First-principles data

Co impurity in the Σ5 (001) twist GB of fcc Cu, one impurity atom per 0.64 nm²; DFT-r2SCAN (remark: not checked against measurements); surface binding energy of the solute relative to a substitutional site in bulk Cu, negative for binding, at the most stable site on either fracture surface 0.03 eV